At the revPBE level, tetragonal TiHfN$_{2}$ (P4/nmm, No. 129) shows a calculated bandgap of 0.00 eV. At the r²SCAN level, MgZn2S3 (P3m1) shows a bulk modulus K of 71 GPa.